Simulation summary

compound; symmetry; functional; convex hull distance ΔE_hull [meV atom⁻¹]; calculated density [g/cm³]
Mg2FeNb2O8; C2/c; r²SCAN+U; 10; 4.76